Calculated properties

thermal ALD of Ru on Ru(0001) from Ru(tmm)(CO)3, then O2, then H2 (doses: 10 Pa for 2 s then 100 Pa for 10 s then 100 Pa for 10 s, with 5 s purges, tmm: trimethylenemethane) was studied in a mean-field microkinetic model on optB88-vdW//rev-vdW-DF2 (worse than guessing on published processes) (remark: this model missed its lab check; the model has no sink for the precursor's carbon, so any that stays limits growth; self-limited growth), where its net per-cycle Ru growth at 100 °C equals 2.6 atoms/nm², its net per-cycle Ru growth at 200 °C equals 3.7 atoms/nm² and its net per-cycle Ru growth at 300 °C equals 3.9 atoms/nm².
Within a mean-field microkinetic model on rev-vdW-DF2 (worse than guessing on published processes), thermal ALD of RuSi on Ru/Si-terminated CsCl-type RuSi(110) from Ru(Me-amd)2(CO)2, then SiH3Cl (doses: 10 Pa for 2 s then 100 Pa for 10 s, with 5 s purges, Me-amd: N,N'-dimethylacetamidinate) (remark: this model missed its lab check; growth from the precursor alone may be false; the model has no sink for the precursor's carbon, so any that stays limits growth; saturation is unsure, as dense layers rebuild the surface; no growth of RuSi, with solid C favoured; that may be false, as this functional puts deposition too far uphill; the precursor alone deposits more if its residues can form a compound) is found to have a net per-cycle Ru growth at 400 °C of 0.12 atoms/nm² and a net per-cycle Si growth at 400 °C of 0.18 atoms/nm².